DFT results

Compound & Space group & Case & Method & Remark & Result \\
\hline
WRe3S4Te4 & R3m & - & DFT-LDA & doubtful & density of states within about 0.4 eV of the Fermi level 0.243 states/eV per atom \\
HfWC2 & R-3m & - & GGA-PBE & - & density of states within about 0.4 eV of the Fermi level 0.283 states/eV per atom \\
Pd12Sn3Sb & Pmm2 & lattice fixed to that of Cu12Sn3Sb & LAK & - & density of states within about 0.4 eV of the Fermi level 0.329 states/eV per atom \\
Hf3VO8 & Amm2 & - & GGA-PBE & doubtful & density of states within about 0.4 eV of the Fermi level 0.176 states/eV per atom; spin polarisation near the Fermi level 99.88 % \\
Si3CGe2 & Cm & +2% biaxial strain in the (010) plane & GGA-PBEsol & - & density of states within about 0.4 eV of the Fermi level 0.174 states/eV per atom; mean in-plane stress, positive in tension 3.749 GPa \\
Ru3O4 & I41/amd & lattice fixed to that of Fe3O4 & PW91 & - & density of states within about 0.4 eV of the Fermi level 0.962 states/eV per atom \\
Ta5TiC6 & Cmmm & uniaxial [100] strain of +1.5% & GGA-PBEsol & doubtful & density of states within about 0.4 eV of the Fermi level 0.308 states/eV per atom \\
Ni3Al & P-3m1 & - & GGA-PBE & doubtful & density of states within about 0.4 eV of the Fermi level 1.185 states/eV per atom \\
GaBNP & Amm2 & lattice fixed to that of AlBNP & r²SCAN+rVV10 & doubtful & density of states within about 0.4 eV of the Fermi level 0.091 states/eV per atom \\
Nb2W2SSe7 & Pm & - & r²SCAN+rVV10 & - & density of states within about 0.4 eV of the Fermi level 0.410 states/eV per atom \\
Bi7AsTe4 & P3m1 & lattice fixed to that of Bi7AsSe4 & PBE+D3(BJ) & - & density of states within about 0.4 eV of the Fermi level 0.407 states/eV per atom \\
W3VS8 & P-6m2 & - & PBE+D3(BJ) & - & density of states within about 0.4 eV of the Fermi level 0.162 states/eV per atom; spin polarisation near the Fermi level -20.08 %; largest spin moment on one atom 0.677 μB \\
ScTaInC & P-3m1 & P3m1 configuration, 0% heteroatomic pairs & LAK & - & density of states within about 0.4 eV of the Fermi level 0.353 states/eV per atom \\
HfZr2NbO8 & P-4m2 & biaxially strained by +1.5% in the (001) plane, cell otherwise fixed & GGA-PBE & doubtful: the average over energy may be far from the value at the Fermi level itself, and can even change the other way & density of states within about 0.4 eV of the Fermi level 0.252 states/eV per atom \\
MoVS4 & P-3m1 & uniaxial [1-100] strain of -0.5% & DFT-LDA & - & density of states within about 0.4 eV of the Fermi level 0.389 states/eV per atom; largest spin moment on one atom 0.000 μB \\
VMo3Ge4Si4 & Imm2 & biaxially strained by +2.4% in the (001) plane, cell otherwise fixed & GGA-PBE & - & density of states within about 0.4 eV of the Fermi level 0.315 states/eV per atom; energy relative to the unstrained cell 20.18 meV/atom; mean in-plane stress, positive in tension 8.984 GPa \\
MgCuZn4O6 & P3m1 & - & GGA-PBE & doubtful & density of states within about 0.4 eV of the Fermi level 0.247 states/eV per atom; spin polarisation near the Fermi level -31.63 % \\
Co2Ni2AlSi7 & Fmm2 & - & DFT-LDA & - & density of states within about 0.4 eV of the Fermi level 0.270 states/eV per atom \\
La5In3 & P63/mcm & - & RPBE & - & density of states within about 0.4 eV of the Fermi level 1.521 states/eV per atom \\
Sr2Pt5Cd5 & P-6m2 & - & SCAN & - & density of states within about 0.4 eV of the Fermi level 0.389 states/eV per atom \\
SnSi7C4Ge4 & P3m1 & external pressure of 10 GPa & optB88-vdW & doubtful: the cells may differ in a second way, such as a distortion that only some of them made, so their differences needn't come from the stated change & density of states within about 0.4 eV of the Fermi level 0.281 states/eV per atom \\
GaAl5N4As2 & P3m1 & +3% biaxial strain in the (0001) plane & r²SCAN & - & density of states within about 0.4 eV of the Fermi level 0.076 states/eV per atom \\
Zr10Al6O & P-31m & -2.4% biaxial strain in the (11-20) plane & r²SCAN & - & density of states within about 0.4 eV of the Fermi level 0.759 states/eV per atom \\
TiWAl2 & P3m1 & - & SCAN & - & density of states within about 0.4 eV of the Fermi level 0.804 states/eV per atom \\
Ca3Cu2O4Cl2 & I4/mmm & +1% isotropic strain within the (001) plane & PW91 & doubtful & density of states within about 0.4 eV of the Fermi level 0.153 states/eV per atom \\
Nb3MoSi8 & P2/m & - & GGA-PBE & - & density of states within about 0.4 eV of the Fermi level 0.299 states/eV per atom \\
Sn3C2Ge & P3m1 & - & DFT-LDA & - & density of states within about 0.4 eV of the Fermi level 0.204 states/eV per atom \\
Sb3B5N8 & P3m1 & - & r²SCAN+D3(BJ)+SOC & - & density of states within about 0.4 eV of the Fermi level 0.082 states/eV per atom \\
Zr5TiN6 & C2/m & [001] axis strained by +4.5%, remaining dimensions unchanged & GGA-PBEsol & - & density of states within about 0.4 eV of the Fermi level 0.374 states/eV per atom; energy relative to the unstrained cell 30.42 meV/atom; uniaxial stress, positive in tension 18.34 GPa \\
Co3NiSi8 & R-3m & +2% isotropic strain within the (0001) plane & GGA-PBE & - & density of states within about 0.4 eV of the Fermi level 0.299 states/eV per atom; energy relative to the unstrained cell 9.926 meV/atom; mean in-plane stress, positive in tension 6.338 GPa \\
TaNbC2 & P-6 & on the lattice of TaNbN2 & GGA-PBE & - & density of states within about 0.4 eV of the Fermi level 0.584 states/eV per atom \\
Hf5C5O2 & C2/m & - & GGA-PBE & - & density of states within about 0.4 eV of the Fermi level 0.154 states/eV per atom \\